We ran PET-OMat-S (machine-learned potential) on tetragonal scandium zirconium mercury nitride (ScZr2HgN) (P4/mmm) and found that its elastic constant C44 is 79.80 GPa, its Poisson's ratio (Hill average) is 0.263, its longitudinal speed of sound in a polycrystal is 5.345 km/s, its transverse speed of sound in a polycrystal is 3.030 km/s and its elastic Debye temperature is 382.9 K.
We ran PET-OMAD-S (machine-learned potential) on tetragonal Ba2LiNTe (P4/mmm) and found that its elastic constant C44 is 32.35 GPa, its Poisson's ratio (Hill average) is 0.171, its longitudinal speed of sound in a polycrystal is 4.028 km/s, its transverse speed of sound in a polycrystal is 2.538 km/s and its elastic Debye temperature is 278.4 K.
When ZrCu2Ga (Fm-3m) is calculated with PBEsol, the elastic constant C44 is 58.00 GPa, the Drude plasma energy (mean over directions) is 5.442 eV, the resistivity times mean free path, ρλ (mean over directions) is 12.20 10⁻¹⁶ Ω m², the Poisson's ratio (Hill average) is 0.370, the longitudinal speed of sound in a polycrystal is 4.915 km/s and the transverse speed of sound in a polycrystal is 2.234 km/s.
When CaBi2O6 (P-31m) is calculated with PET-OMat-S (machine-learned potential), the elastic constant C44 is 32.14 GPa, the Poisson's ratio (Hill average) is 0.297, the longitudinal speed of sound in a polycrystal is 4.404 km/s, the transverse speed of sound in a polycrystal is 2.366 km/s and the elastic Debye temperature is 315.5 K.
When tetragonal intermetallic Ti3MoCu2 (P4/mmm) is calculated with PET-OMat-S (machine-learned potential), the elastic constant C44 is 37.99 GPa, the Poisson's ratio (Hill average) is 0.367, the longitudinal speed of sound in a polycrystal is 5.215 km/s, the transverse speed of sound in a polycrystal is 2.387 km/s and the elastic Debye temperature is 324.4 K.
We ran PET-OMat-S (machine-learned potential) on trigonal beryllium zinc arsenide (Be2ZnAs2) (P3m1) and found that its elastic constant C44 is 16.35 GPa, its Poisson's ratio (Hill average) is 0.296, its longitudinal speed of sound in a polycrystal is 4.612 km/s, its transverse speed of sound in a polycrystal is 2.484 km/s and its elastic Debye temperature is 316.2 K.
When hexagonal vanadium aluminum carbide (V3AlC2) (P6_3/mmc) is calculated with PET-MAD-S 1.6 (machine-learned potential), the elastic constant C44 is 163.7 GPa, the Poisson's ratio (Hill average) is 0.168, the longitudinal speed of sound in a polycrystal is 8.617 km/s, the transverse speed of sound in a polycrystal is 5.444 km/s and the elastic Debye temperature is 804.9 K.
When rhombohedral AuBa2O2Br (R-3m) is calculated with MACE-MPA-0 (machine-learned potential), the elastic constant C44 is 10.38 GPa, the Poisson's ratio (Hill average) is 0.355, the longitudinal speed of sound in a polycrystal is 3.009 km/s, the transverse speed of sound in a polycrystal is 1.428 km/s and the elastic Debye temperature is 156.7 K.
When trigonal Pt2HfS2Se4 (P3m1) is calculated with rVV10, the elastic constant C44 is 16.08 GPa and the Poisson's ratio (Hill average) is 0.250.
When rhombohedral Pb3MgSe3Te (R3m) is calculated with GFN1-xTB (tight binding), the elastic constant C44 is 20.64 GPa, the Poisson's ratio (Hill average) is 0.325, the longitudinal speed of sound in a polycrystal is 3.138 km/s, the transverse speed of sound in a polycrystal is 1.596 km/s and the elastic Debye temperature is 175.6 K.
We ran PET-OMat-S (machine-learned potential) on NbSi2C3 (P3m1) and found that its elastic constant C44 is 70.77 GPa, its Poisson's ratio (Hill average) is 0.272, its longitudinal speed of sound in a polycrystal is 8.723 km/s, its transverse speed of sound in a polycrystal is 4.884 km/s and its elastic Debye temperature is 711.1 K.
When tetragonal lanthanum scandium phosphide (LaScP2) (P4/mmm) is calculated with PET-MAD-S 1.6 (machine-learned potential), the elastic constant C44 is 41.35 GPa, the Poisson's ratio (Hill average) is 0.223, the longitudinal speed of sound in a polycrystal is 5.835 km/s, the transverse speed of sound in a polycrystal is 3.483 km/s and the elastic Debye temperature is 398.7 K.
When cubic iridium palladium silicide (IrPdSi) (F-43m) is calculated with r2SCAN, the elastic constant C44 is 58.35 GPa, the Poisson's ratio (Hill average) is 0.337, the longitudinal speed of sound in a polycrystal is 5.303 km/s, the transverse speed of sound in a polycrystal is 2.628 km/s and the elastic Debye temperature is 356.8 K.
We ran MACE-MPA-0 (machine-learned potential) on tetragonal intermetallic TiCu4ZnAl2 (P4/mmm) and found that its elastic constant C44 is 87.78 GPa, its Poisson's ratio (Hill average) is 0.340, its longitudinal speed of sound in a polycrystal is 5.304 km/s, its transverse speed of sound in a polycrystal is 2.612 km/s and its elastic Debye temperature is 366.4 K.
When hexagonal intermetallic ZrAg5 (P-62m) is calculated with PET-OMAD-S (machine-learned potential), the elastic constant C44 is 30.30 GPa, the Poisson's ratio (Hill average) is 0.341, the longitudinal speed of sound in a polycrystal is 4.190 km/s, the transverse speed of sound in a polycrystal is 2.059 km/s and the elastic Debye temperature is 265.9 K.
We ran N12 on In2Al5As4Sb3 (R3m) and found that its elastic constant C44 is 28.13 GPa, its Poisson's ratio (Hill average) is 0.271, its Vickers hardness (empirical estimate) is 4.744 GPa, its longitudinal speed of sound in a polycrystal is 4.657 km/s, its transverse speed of sound in a polycrystal is 2.611 km/s and its elastic Debye temperature is 290.2 K.
We ran SevenNet-0 (machine-learned potential) on tetragonal intermetallic HfTiZrPd (P4mm) and found that its elastic constant C44 is 3.58 GPa, its Poisson's ratio (Hill average) is 0.469, its longitudinal speed of sound in a polycrystal is 3.932 km/s, its transverse speed of sound in a polycrystal is 0.958 km/s and its elastic Debye temperature is 121.3 K.
We ran PBEsol on cubic ruthenium palladium silicide (RuPdSi) (F-43m) and found that its elastic constant C44 is 42.36 GPa, its Drude plasma energy (mean over directions) is 6.415 eV, its resistivity times mean free path, ρλ (mean over directions) is 7.404 10⁻¹⁶ Ω m², its Poisson's ratio (Hill average) is 0.357, its longitudinal speed of sound in a polycrystal is 5.837 km/s and its transverse speed of sound in a polycrystal is 2.756 km/s.
When tetragonal zinc indium gallium sulfide (ZnInGaS4) (I-4) is calculated with PET-OMAD-S (machine-learned potential), the elastic constant C44 is 32.02 GPa, the Poisson's ratio (Hill average) is 0.258, the longitudinal speed of sound in a polycrystal is 4.227 km/s, the transverse speed of sound in a polycrystal is 2.413 km/s and the elastic Debye temperature is 285.6 K.
We ran LDA on cubic nickel aluminum phosphide (NiAlP) (F-43m) and found that its elastic constant C44 is 77.88 GPa, its Poisson's ratio (Hill average) is 0.353, its longitudinal speed of sound in a polycrystal is 6.752 km/s, its transverse speed of sound in a polycrystal is 3.218 km/s and its elastic Debye temperature is 459.3 K.
We ran PET-OMAD-S (machine-learned potential) on tetragonal CaCu2GeS4 (I-42m) and found that its elastic constant C44 is 28.14 GPa, its Poisson's ratio (Hill average) is 0.361, its longitudinal speed of sound in a polycrystal is 4.814 km/s, its transverse speed of sound in a polycrystal is 2.245 km/s and its elastic Debye temperature is 278.2 K.
We ran PET-OMAD-S (machine-learned potential) on trigonal magnesium palladium antimonide (Mg2Pd3Sb) (P-3m1) and found that its elastic constant C44 is 30.24 GPa, its Poisson's ratio (Hill average) is 0.358, its longitudinal speed of sound in a polycrystal is 4.359 km/s, its transverse speed of sound in a polycrystal is 2.047 km/s and its elastic Debye temperature is 270.5 K.
When tetragonal ScTiCu4SiAl (P4/mmm) is calculated with PET-OMAD-S (machine-learned potential), the elastic constant C44 is 64.59 GPa, the Poisson's ratio (Hill average) is 0.368, the longitudinal speed of sound in a polycrystal is 5.290 km/s, the transverse speed of sound in a polycrystal is 2.417 km/s and the elastic Debye temperature is 341.5 K.
We ran GAM on In2GaAl2Sb5 (R3m) and found that its elastic constant C44 is 20.93 GPa, its Poisson's ratio (Hill average) is 0.237, its Vickers hardness (empirical estimate) is 3.561 GPa, its longitudinal speed of sound in a polycrystal is 3.811 km/s, its transverse speed of sound in a polycrystal is 2.238 km/s and its elastic Debye temperature is 228.1 K.